Computed values

crystal & space group & case & functional & remark & result \\
\hline
WSe₂ & - & W primary knock-on atom (PKA), 2H polytype (6 Se neighbours), 150-atom box at 0 K on the r2SCAN+rVV10 lattice, knock-on aimed ~3° off one bond and away from its partner, 42° from head-on at a bonded neighbour, 47° from the c axis, clearing the Se atom 3.9 Å ahead by 1.4 Å, single 24.8 eV knock-on run & r2SCAN & not checked against measurements & maximum potential energy along the trajectory relative to the perfect crystal 19.90 eV \\
AlAs & #216 & As primary knock-on atom (PKA), 17.2 eV transferred to an atom coordinated to 4 Al, single event, 144 atoms per cell, 0 K, initial momentum along [0.75 0.4 1], 54° off the direction to a bonded atom, As lying 3.8 Å downrange at a lateral offset of 1.4 Å & r2SCAN molecular dynamics & - & potential energy relative to the perfect crystal at 60.27 fs 9.94 eV; potential energy relative to the perfect crystal at 92.13 fs 11.30 eV; potential energy relative to the perfect crystal at 134.41 fs 13.86 eV; potential energy relative to the perfect crystal at 201.93 fs 12.80 eV; potential energy relative to the perfect crystal at 304.2 fs 12.44 eV; potential energy relative to the perfect crystal at 450.29 fs 11.86 eV \\